We ran r²SCAN's bands fitted to HSE06's (with spin-orbit coupling) on cubic antiperovskite K3OI (temperature: 900, bands: hse06, carriers: holes, doping: 19) and found that its E_CBM − E_VBM of the bands used (HSE06+SOC) is 2.29 eV.
We ran r²SCAN's bands fitted to HSE06's (with spin-orbit coupling) on Cs2NiTe2 [Pbam, no. 55] (temperature: 600, bands: hse06, carriers: electrons, doping: 21) and found that its E_CBM − E_VBM of the bands used (HSE06+SOC) is 1.71 eV.
We ran r²SCAN's bands fitted to HSE06's (with spin-orbit coupling) on LuSc5Au6Sb8 [I-4] (temperature: 600, bands: hse06, carriers: holes, doping: 19) and found that its E_CBM − E_VBM of the bands used (HSE06+SOC) is 0.78 eV.
We ran r²SCAN's bands fitted to HSE06's (with spin-orbit coupling) on CsKSn2Sb2 [P3m1, no. 156] (temperature: 300, bands: hse06, carriers: electrons, doping: 19) and found that its E_CBM − E_VBM of the bands used (HSE06+SOC) is 0.52 eV.
We ran r²SCAN's bands fitted to HSE06's (with spin-orbit coupling) on W3MoSe8 [P-6m2] and found that its E_CBM − E_VBM of the bands used (HSE06+SOC) is 1.32 eV.
We ran r²SCAN's bands fitted to HSE06's (with spin-orbit coupling) on GeWO4 [P213] (temperature: 600, bands: hse06, carriers: holes, doping: 19) and found that its E_CBM − E_VBM of the bands used (HSE06+SOC) is 4.65 eV.
When Rb2Na2Sn2Sb2BrCl [R3m, no. 160] (temperature: 600, bands: hse06, carriers: electrons, doping: 19) is calculated with r²SCAN's bands fitted to HSE06's (with spin-orbit coupling), the E_CBM − E_VBM of the bands used (HSE06+SOC) is 1.28 eV.
We ran r²SCAN's bands fitted to HSE06's (with spin-orbit coupling) on TlAlO3 [Pnma, no. 62] (temperature: 300, bands: hse06, carriers: electrons, doping: 19) and found that its E_CBM − E_VBM of the bands used (HSE06+SOC) is 2.06 eV.
We ran r²SCAN's bands fitted to HSE06's (with spin-orbit coupling) on GaAlSb2 [R3m] and found that its E_CBM − E_VBM of the bands used (HSE06+SOC) is 0.98 eV.
When ZrPtSn [F-43m] (temperature: 300, bands: hse06, carriers: holes, doping: 19) is calculated with r²SCAN's bands fitted to HSE06's (with spin-orbit coupling), the E_CBM − E_VBM of the bands used (HSE06+SOC) is 1.18 eV.
We ran r²SCAN's bands fitted to HSE06's (with spin-orbit coupling) on Cu2Pd2O3 [I41/amd] (temperature: 900, bands: hse06, carriers: electrons, doping: 19) and found that its E_CBM − E_VBM of the bands used (HSE06+SOC) is 1.34 eV.
When YAgSe2 [P3m1, no. 156] (temperature: 900, bands: hse06, carriers: holes, doping: 19) is calculated with r²SCAN's bands fitted to HSE06's (with spin-orbit coupling), the E_CBM − E_VBM of the bands used (HSE06+SOC) is 2.52 eV.
We ran r²SCAN's bands fitted to HSE06's (with spin-orbit coupling) on PbSnGeTe3 [Cm] (temperature: 600, bands: hse06, carriers: holes, doping: 19) and found that its E_CBM − E_VBM of the bands used (HSE06+SOC) is 0.40 eV.
We ran r²SCAN's bands fitted to HSE06's (with spin-orbit coupling) on Ca2AuP [P2_1/m, no. 11] (temperature: 600, bands: hse06, carriers: electrons, doping: 19) and found that its E_CBM − E_VBM of the bands used (HSE06+SOC) is 0.82 eV.
We ran r²SCAN's bands fitted to HSE06's (with spin-orbit coupling) on Zr10Rh9CuSn2Bi8 [P-4, no. 81] (temperature: 900, bands: hse06, carriers: electrons, doping: 19) and found that its E_CBM − E_VBM of the bands used (HSE06+SOC) is 0.91 eV.
When SrPb4Se5 [I4/mmm, no. 139] (temperature: 600, bands: hse06, carriers: electrons, doping: 19) is calculated with r²SCAN's bands fitted to HSE06's (with spin-orbit coupling), the E_CBM − E_VBM of the bands used (HSE06+SOC) is 0.55 eV.
We ran r²SCAN's bands fitted to HSE06's (with spin-orbit coupling) on 2H-WTe2 [P63/mmc] (temperature: 600, bands: hse06, carriers: electrons, doping: 19) and found that its E_CBM − E_VBM of the bands used (HSE06+SOC) is 0.99 eV.
We ran r²SCAN's bands fitted to HSE06's (with spin-orbit coupling) on Bi2Ta3Te5 [I-43m, no. 217] (temperature: 600, bands: hse06, carriers: holes, doping: 19) and found that its E_CBM − E_VBM of the bands used (HSE06+SOC) is 0.54 eV.
We ran r²SCAN's bands fitted to HSE06's (with spin-orbit coupling) on LaOSe [I41/acd] (temperature: 900, bands: hse06, carriers: electrons, doping: 19) and found that its E_CBM − E_VBM of the bands used (HSE06+SOC) is 1.39 eV.
When Ru2HfSi [Fm-3m, no. 225] (temperature: 900, bands: hse06, carriers: holes, doping: 19) is calculated with r²SCAN's bands fitted to HSE06's (with spin-orbit coupling), the E_CBM − E_VBM of the bands used (HSE06+SOC) is 0.80 eV.
When NbFeSb [F-43m] (temperature: 300, bands: hse06, carriers: electrons, doping: 19) is calculated with r²SCAN's bands fitted to HSE06's (with spin-orbit coupling), the E_CBM − E_VBM of the bands used (HSE06+SOC) is 1.25 eV.
We ran r²SCAN's bands fitted to HSE06's (with spin-orbit coupling) on Mg11SnAs8 [P-3m1] (temperature: 900, bands: hse06, carriers: electrons, doping: 19) and found that its E_CBM − E_VBM of the bands used (HSE06+SOC) is 1.14 eV.
When HgSe2 [P3_121, no. 152] (temperature: 600, bands: hse06, carriers: electrons, doping: 19) is calculated with r²SCAN's bands fitted to HSE06's (with spin-orbit coupling), the E_CBM − E_VBM of the bands used (HSE06+SOC) is 1.65 eV.
When digallium pentatelluride (Ga2Te5) [P2_1/c, no. 14] is calculated with r²SCAN's bands fitted to HSE06's (with spin-orbit coupling), the E_CBM − E_VBM of the bands used (HSE06+SOC) is 1.19 eV.
When Pt5SeS4 [P4_2/m, no. 84] (temperature: 600, bands: hse06, carriers: holes, doping: 19) is calculated with r²SCAN's bands fitted to HSE06's (with spin-orbit coupling), the E_CBM − E_VBM of the bands used (HSE06+SOC) is 1.47 eV.
When CuCdAuSiTe4 [I-4, no. 82] (temperature: 600, bands: hse06, carriers: electrons, doping: 19) is calculated with r²SCAN's bands fitted to HSE06's (with spin-orbit coupling), the E_CBM − E_VBM of the bands used (HSE06+SOC) is 0.88 eV.
When BaAgScTe3 [Cmcm] (temperature: 600, bands: hse06, carriers: electrons, doping: 19) is calculated with r²SCAN's bands fitted to HSE06's (with spin-orbit coupling), the E_CBM − E_VBM of the bands used (HSE06+SOC) is 0.83 eV.
When Ga2O3 [Ia-3] (temperature: 300, bands: hse06, carriers: electrons, doping: 19) is calculated with r²SCAN's bands fitted to HSE06's (with spin-orbit coupling), the E_CBM − E_VBM of the bands used (HSE06+SOC) is 4.32 eV.
When MgHgSn2P4 [I-4, no. 82] is calculated with r²SCAN's bands fitted to HSE06's (with spin-orbit coupling), the E_CBM − E_VBM of the bands used (HSE06+SOC) is 1.33 eV.
When Ge5Te4Se [R3m] (temperature: 600, bands: hse06, carriers: electrons, doping: 19) is calculated with r²SCAN's bands fitted to HSE06's (with spin-orbit coupling), the E_CBM − E_VBM of the bands used (HSE06+SOC) is 0.59 eV.
We ran r²SCAN's bands fitted to HSE06's (with spin-orbit coupling) on InGeTe3 [P-31m, no. 162] and found that its E_CBM − E_VBM of the bands used (HSE06+SOC) is 0.78 eV.
We ran r²SCAN's bands fitted to HSE06's (with spin-orbit coupling) on SnGeTe2 [P2_1/m, no. 11] and found that its E_CBM − E_VBM of the bands used (HSE06+SOC) is 0.44 eV.